amorphous InGaZnO4 of low density (4.75 g/cm³), In atom (bonded to 4 O; to 5 O without the defect; 3.73 Å from the defect) at an O vacancy holding two H (charge +2; as one H on metal and a hydroxyl; the missing O was bonded to 1 In, 1 Ga and 1 Zn; nearest metals Ga at 1.8 Å, In at 2.1 Å, Zn at 2.6 Å, Ga at 3.1 Å and Zn at 3.8 Å)
functional: DFT (r2SCAN)
remark: such values missed their lab check, which had only other elements; a learned potential made the glass; the sign means little, as η is near 1
¹¹⁵In nuclear quadrupole coupling constant (C_Q): -298 MHz
asymmetry parameter of the nuclear quadrupole interaction: 0.94